compound & symmetry & system & functional & remark & result \\
\hline
FeZnTe2 & R3m & - & PBEsol & not the ground state & V/N 26.8 Å³ per atom \\
CuIn & Pm-3m & - & AM05 & - & DOS within ~0.2 eV of EF 0.383 states/eV per atom; average vF 10.87 10⁵ m/s \\
GeSi2P4 & P2_1/m & - & PBEsol & - & calculated Eg 0.00 eV \\
ordered Ge0.875Si0.125 & Amm2 & strained +6.75% in shear between [001] and [100] & PET-OMAD-S (machine-learned potential) & without LO-TO splitting & top zone-centre optical mode 387 1/cm \\
Al2InGaO6 & R3 & (0001)-plane biaxial strain: +2%, cell clamped out of plane & SevenNet-0 (machine-learned potential) & - & E_strain 11.96 meV/atom; average in-plane stress (tensile positive) 9.198 GPa \\
CoAlO3 & R-3 & at 9 GPa & PBEsol & doubtful & calculated Eg 1.25 eV \\
VNbN2 & P3m1 & at 6 GPa & revPBE & - & DOS within ~0.2 eV of EF 0.521 states/eV per atom; average vF 2.699 10⁵ m/s \\
HfNbO4 & Cmmm & - & MACE-MPA-0 (machine-learned potential) & - & G_VRH 74.17 GPa; Hill-averaged Young's modulus 199.1 GPa; ΔE relative to P-4m2 -39.53 meV/atom; isotropic Poisson ratio (VRH) 0.342; longitudinal sound speed in the polycrystalline material 6.467 km/s; transverse acoustic velocity vT in polycrystalline form 3.169 km/s \\